Computed values

When a surface Al atom (bonded to 3 O, and to F of the adsorbate; 0.3 Å above the adsorbate-free surface's top heavy atom; one of 3 alike) beside intact adsorbed TaF5 on bare (0001) surface of α-Al₂O₃ (surface concentration Γ = 0.73 nm⁻²) is calculated with r2SCAN ΔSCF on r2SCAN+rVV10 geometries (remark: its lab check passed, but had no case like this; its calibration, in a metal, may not carry over), the binding energy Eb of the aluminum 2p3/2 level with respect to the vacuum level of the surface without adsorbates (calibrated to one measured line) is 79.29 eV. When an Al atom (in C2H6Al; bonded to 2 C, and to 2 Si of the surface) of reacted AlMe3 (split into C2H6Al (on Si) and CH3 (on Si)) on bare Si(111), with adatoms and rest atoms (2×2) (coverage 0.65 per nm²) is calculated with HSE06 ΔSCF on r2SCAN+rVV10 geometries (remark: its lab check passed, but had no case like this; the real surface's full reconstruction is left out; its calibration, in a metal, may not carry over; other products may be lower), the binding energy Eb of the aluminum 2p3/2 level with respect to the vacuum level of the surface without adsorbates (calibrated to one measured line) is 76.80 eV. We ran PBEsol ΔSCF on r2SCAN+rVV10 geometries on an Al atom (in C4H10Al; bonded to 2 C, and to 2 O of the surface) of reacted AlEt3 (split into C4H10Al (on Ga and O) and C2H5 (on Ga)) on bare (010)-oriented β-Ga₂O₃ surface (surface concentration Γ = 0.73 nm⁻²) (remark: its lab check passed, but had no case like this; the surface is metastable, as it has a lower form; its calibration, in a metal, may not carry over; other products may be lower) and found that its binding energy Eb of the aluminum 2p3/2 level with respect to the vacuum level of the surface without adsorbates (calibrated to one measured line) is 79.75 eV. We ran PBEsol ΔSCF on r2SCAN+rVV10 geometries on an Al atom (bonded to 3 Cl, and to F of the surface) of intact adsorbed AlCl3 on β-Si3N4(0001) with 6.0 F and 6.0 NH per nm² (coverage 0.67 per nm²) (remark: its lab check passed, but had no case like this; its calibration, in a metal, may not carry over) and found that its binding energy Eb of the aluminum 2p3/2 level with respect to the vacuum level of the surface without adsorbates (calibrated to one measured line) is 80.71 eV. We ran PBEsol ΔSCF on r2SCAN+rVV10 geometries on a surface Al atom (bonded to F and 3 N; 1.7 Å below the adsorbate-free surface's top heavy atom) beside intact adsorbed HBr on AlN(0001), with three F for every four top Al atoms (coverage 1.00 per nm²) (remark: its lab check passed, but had no case like this; the slab has an unscreened polarization field; the slab's own field lowers the top's lines by roughly 0.55 eV against the substrate's; its calibration, in a metal, may not carry over; at best metastable, as a reacted form is lower; a bond of the surface opens) and found that its binding energy Eb of the aluminum 2p3/2 level with respect to the vacuum level of the surface without adsorbates (calibrated to one measured line) is 79.55 eV. We ran PBEsol ΔSCF on r2SCAN+rVV10 geometries on a surface Al atom (bonded to 6 Al, and to N of the adsorbate; 0.5 Å above the adsorbate-free surface's top heavy atom) beside intact adsorbed SiH3(NMe2) on bare Al(111) (coverage 0.91 per nm²) (remark: its lab check passed, but had no case like this) and found that its Al 2p3/2 binding energy (referenced to the Fermi level, calibrated to one measured line) is 73.12 eV and its Al 2p3/2 BE shift from the substrate signal is 0.47 eV. We ran r2SCAN ΔSCF on r2SCAN+rVV10 geometries on an Al atom (bonded to C and 2 Cl, and to 2 Mo of the surface) of intact adsorbed AlMeCl2 on clean Mo(110) (surface concentration Γ = 0.89 nm⁻²) (remark: its lab check passed, but had no case like this; its calibration, in a metal, may not carry over; at best metastable, as a reacted form is lower) and found that its Al 2p3/2 binding energy (referenced to the Fermi level, calibrated to one measured line) is 73.21 eV. When an Al atom (bonded to 2 C and Cl, and to F of the surface) of intact adsorbed AlMe2Cl on fluorinated monoclinic HfO₂(-111) surface (18.3 F/nm²) (surface concentration Γ = 0.76 nm⁻²) is calculated with PBEsol ΔSCF on r2SCAN+rVV10 geometries (remark: its lab check passed, but had no case like this; the surface is metastable, as it has a lower form; its calibration, in a metal, may not carry over; a bond of the surface opens), the binding energy Eb of the aluminum 2p3/2 level with respect to the vacuum level of the surface without adsorbates (calibrated to one measured line) is 79.56 eV.